## Sr₂ZrTiO₆ [Amm2, orthorhombic]
SevenNet-l3i5+D3(BJ) (machine-learned potential) results
bulk modulus: 134 GPa